Q: What does DFT-PBEsol give for triclinic Br$_{3}$ClCuGa (P1)?
A: The formation energy from the elements is -0.83 eV per atom.

Task: estimate the PET-OMat-S (machine-learned potential) result for hexagonal MoTe$_{6}$Ti$_{2}$ (P$\bar{6}$m2) (remark: doubtful: it includes the strain energy of another functional's geometry).
Answer: formation energy from the elements -0.48 eV per atom